Simulation summary

TaRe3S4Te4 (space group R3m, No. 160) / DFT (r2SCAN) / volume per atom: 22 Å^3/atom